HfO2 (polar orthorhombic, Pca2_1) with Y on 6.25% of cation sites and O-site vacancies of which 1.56% of O sites are compensating and 1.56% uncompensated, σ = 0, Hf30Y2O62 SQS (one configuration), homogeneous P reversal through Pbcm, O anions traversing the metal planes | HSE06 on r²SCAN+rVV10 geometries (remark: not checked against measurements) | ΔE_sw (switching barrier): 194.6 meV per formula unit
Zn/Zr co-substituted wurtzite GaN with cation-site fractions of 8.33% Zn and 8.33% Zr, zero stress, single Ga40Zn4Zr4N48 SQS, homogeneous polarization switching via the nonpolar h-BN-like phase | DFT (LDA) (remark: not checked against measurements) | ΔE_sw (switching barrier): 355.8 meV per formula unit | end-point energy difference of the switching path (final minus initial) at fixed dopant arrangement: -0.5 meV per formula unit | P_s along c (ΔP/2): 128.8 μC cm⁻²